Simulation summary

HgTlAlSeTe3 [P1] | DFT-PBEsol (remark: without LO-TO splitting) | highest optical phonon frequency at Γ 337 cm-1
Ga4NAs2Sb [I-42m], at p = 0.5 GPa | MACE-MPA-0 (machine-learned potential) | lowest Γ-point phonon frequency excluding acoustic modes (imaginary reported as negative) 74.17 cm-1
GaAl3P3Sb [Cm], -2% strain applied along the [010] axis | GFN1-xTB (tight binding) (remark: without LO-TO splitting) | highest optical phonon frequency at Γ 407 cm-1
BaNbCuAs2 [I-4m2] | DFT-PBEsol | near-Fermi-level density of states (DOS, window half-width ≈ 0.2 eV) 0.741 states/eV per atom | G_Hill 32.70 GPa | VRH Young's modulus 84.93 GPa | elastic modulus C11 110.9 GPa | elastic modulus C12 64.52 GPa | elastic modulus C13 49.25 GPa
BaPt3P [P4mm] | DFT-PBEsol | ρ0λ within the basal plane 17.42 10⁻¹⁶ Ω m² | c-axis resistivity scaling figure of merit (ρ0λ) 11.89 10⁻¹⁶ Ω m² | polycrystalline Poisson's ratio ν (Hill average) 0.366 | isotropic aggregate VP 3.781 km/s | S-wave velocity of the polycrystalline material 1.738 km/s | θD from the mean sound velocity 219.1 K
LiLu2AuO2Te2 [P-4m2] | MACE-MPA-0 (machine-learned potential) | ΔHf -2.1 eV atom⁻¹
Cd4S3Se [P-4m2] | DD-RSH-CAM | theoretical E_gap 2.4 eV
Ag3Cu [P4/mmm] | DFT-PBEsol | intrinsic resistivity at 300 K 2 μΩ cm
rock-salt SrO, +2.25% strain applied along the [001] axis | mBEEF | theoretical E_gap 4.0 eV [measured: unstrained SrO (Fm-3m): band gap 5.8 eV]
Cr2CSn [P6_3/mmc], at the lattice parameters of V2CSn | DFT-r2SCAN | net magnetic moment μ 1.2 μB/atom
NaAlS2 [C2] | DFT-PBEsol | theoretical E_gap 3.3 eV
NaTbO2 [I4_1/amd], ε_biax = +1% in the (001) plane, all other strains zero | DFT-PBEsol | net magnetic moment μ 1.5 μB/atom